At the PBEsol level, the band of the P-H stretch of PH2 bonded to Ge (2 modes per cell) at the reacting site after the step PH3(g) → PH2* + H* (at two bonded surface atoms (bare Ge and bare Ge)) on otherwise H-covered Si(110) (1.3 nm² cell) (remark: the product may have lower forms) shows a bond length averaged over the stretching bonds of 1.435 Å.
At the PBEsol level, the band of the O-H stretch of hydrogen-bonded OH bonded to Si (one mode per cell) at the reacting site after the step O-H* + (O)2Hf(C5H5)(NMe2)* → (O)3Hf(C5H5)* + HNMe2 (earlier: HfCp(NMe2)3 binds at O-H and loses NMe2 as HNMe2, then the grafted group loses NMe2 as HNMe2 to another O-H) on a-SiO2 with 4.1 surface OH sites per nm² (cell area 1.5 nm²) (remark: one small patch, and a learned potential made the glass; the product may have lower forms) shows a bond length averaged over the stretching bonds of 0.984 Å.
According to r²SCAN+rVV10, the band of the Mo-O stretch of O bonded to Mo and two Ti (one mode per cell) at the reacting site after the step MoO2Cl2 → MoO2Cl* + Cl* on bare anatase TiO2(101) (cell area 1.2 nm²) (remark: the product may have lower forms) has a bond length averaged over the stretching bonds of 1.818 Å, a longitudinal interatomic force constant (Cartesian IFC) of the bond of 25.8 eV/Å² and a relative weight of the specified vibration in the band of 77 %.
At the r²SCAN+rVV10 level, the band of the antisymmetric N-H stretch of hydrogen-bonded NH2 bonded to Ru and Si (one mode per cell) at the reacting site after the step Ru(chd)(CO)3 → Ru(chd)(CO)2* + CO (chd = 1,3-cyclohexadiene) on β-Si3N4(0001) surface terminated with 6.0 NH2 and 6.0 NH per nm² (cell area 1.5 nm²) (remark: the product may have lower forms) shows a bond length averaged over the stretching bonds of 1.019 Å, a longitudinal interatomic force constant (Cartesian IFC) of the bond of 39.2 eV/Å² and a H···N hydrogen bond distance of 2.57 Å.
According to rev-vdW-DF2, the band of the antisymmetric N-H stretch of NH2 bonded to Mo and N (one mode per cell) at the reacting site after the step N2H4 → NHNH2* + H* (N2H4 dissociates at a bond to H) on bare Mo(110) (1.1 nm² cell) (remark: the product may have lower forms) has a bond length averaged over the stretching bonds of 1.031 Å.
According to r²SCAN+rVV10, the band of the antisymmetric Mo-O stretch of O bonded to Cu and Mo (one mode per cell) at the reacting site after the step MoO2Cl2 → MoO2Cl* + Cl* on Cu(111) (clean) (cell area 0.9 nm²) (remark: the product may have lower forms) has a bond length averaged over the stretching bonds of 1.735 Å and a longitudinal interatomic force constant (Cartesian IFC) of the bond of 35.9 eV/Å².
According to rev-vdW-DF2, the band of the O-H stretch of weakly hydrogen-bonded OH bonded to two Zn (one mode per cell) at the reacting site after the step O-H* + SiH3(NiPr2) → O-SiH3* + HNiPr2 on a-InGaZnO4 with 6.9 surface OH sites per nm² (cell area 1.2 nm²) (remark: one small patch, and a learned potential made the glass; the product may have lower forms) has a bond length averaged over the stretching bonds of 0.983 Å.
At the rev-vdW-DF2 level, the band of the Hf-O stretch of O bonded to Hf and Si (mixed with the skeletal bend at Si bonded to two C, N and O; one mode per cell) at the reacting site after the step O-H* + SiMe2(NMe2)2 → O-SiMe2(NMe2)* + HNMe2 on OH-covered monoclinic HfO2(-111) (2.3 terminal OH nm⁻², 2.3 bridging OH nm⁻²) (cell area 1.3 nm²) (remark: the product may have lower forms) shows a bond length averaged over the stretching bonds of 2.053 Å.
At the PBEsol level, the band of the Al-N stretch of NH2 bonded to Al (mixed with the motion of the slab's own bonds; 5 modes per cell) at the reacting site before the step N-H* + N-Hf(NH2)3* → (N)2Hf(NH2)2* + NH3 (earlier: HfCl4 binds at N-H and loses Cl as HCl, then NH3 replaces the grafted group's Cl with NH2, releasing HCl (three times)) on AlN(10-10) with NH2 and H coadsorbed one per site on all first-layer Al and N atoms respectively (cell area 0.9 nm²) (remark: another conformer than in r2SCAN+rVV10) shows a bond length averaged over the stretching bonds of 1.836 Å.
At the PBEsol level, the band of the symmetric Ru-C stretch of C bonded to O and Ru (mixed with the skeletal bend at C bonded to O and Ru; one mode per cell) at the reacting site after the step Ru(chd)(CO)3 → Ru(chd)(CO)2* + CO (chd = 1,3-cyclohexadiene) on hydroxylated α-Al2O3(0001) (15.3 bridging OH/nm²) (cell area 1.4 nm²) (remark: the product may have lower forms) shows a bond length averaged over the stretching bonds of 1.868 Å.